{"formula": "RuZrP", "sg": "P31m, no. 157", "xc": "DFT (PBE)", "N(E) within ~0.4 eV of EF [states/eV per atom]": 0.524}
{"formula": "Si₂CGe", "sg": "R3m, no. 160", "case": "B replacing C (B_C) (site 2 of 2), 1 out of 8", "xc": "GFN1-xTB (tight binding)", "N(E) within ~0.4 eV of EF [states/eV per atom]": 0.151}
{"formula": "B2 CoAl", "sg": "Pm-3m", "case": "Sn substituting for Al, 1 in 16", "xc": "DFT (PBE)", "remark": "doubtful", "N(E) within ~0.4 eV of EF [states/eV per atom]": 0.497}
{"formula": "Ga₂SrH₂", "sg": "P-3m1, no. 164", "case": "Ta replacing Sr (Ta_Sr), 1 out of 8", "xc": "DFT (PBE)", "N(E) within ~0.4 eV of EF [states/eV per atom]": 0.169}
{"formula": "Al₄P₃Sb", "sg": "R3m, no. 160", "case": "Ge replacing Al (Ge_Al) (site 4 of 4), 1 out of 16", "xc": "rVV10", "N(E) within ~0.4 eV of EF [states/eV per atom]": 0.112}
{"formula": "GeCSi6", "sg": "Pm", "xc": "GFN1-xTB (tight binding)", "N(E) within ~0.4 eV of EF [states/eV per atom]": 0.108, "alloy formation enthalpy from the R3m parent compounds GeSi₃ and CSi₃ [meV per atom]": -2.704}
{"formula": "YNi2B2C", "sg": "I4/mmm", "case": "La substituting for Y, 1 in 5", "xc": "DFT (PBEsol)", "N(E) within ~0.4 eV of EF [states/eV per atom]": 0.386}
{"formula": "AlOs₂Ta", "sg": "Fm-3m, no. 225", "case": "Zn replacing Al (Zn_Al), 1 out of 8", "xc": "DFT (PBEsol)", "remark": "doubtful: the average over energy may be far from the value at the Fermi level itself, and can even change the other way", "N(E) within ~0.4 eV of EF [states/eV per atom]": 0.150}
{"formula": "cubic Laves phase LuAl2", "sg": "Fd-3m", "case": "Ca substituting for Lu, 1 in 8", "xc": "DFT (r2SCAN)", "N(E) within ~0.4 eV of EF [states/eV per atom]": 0.451}
{"formula": "HfZrAs2", "sg": "P-6m2", "case": "P substituting for As (next to 6 Zr), 1 in 16", "xc": "DFT (PBE)", "N(E) within ~0.4 eV of EF [states/eV per atom]": 0.345}
{"formula": "Sn₂Si₃", "sg": "R3m, no. 160", "case": "neutral Si-site vacancy (V_Si) (site 2 of 6), supercell size: 30 atoms", "xc": "DFT (PBEsol)", "N(E) within ~0.4 eV of EF [states/eV per atom]": 0.212}
{"formula": "bcc Ta", "case": "neutral H interstitial (Hᵢ), supercell size: 32 atoms", "xc": "DFT (PBE)", "N(E) within ~0.4 eV of EF [states/eV per atom]": 1.243}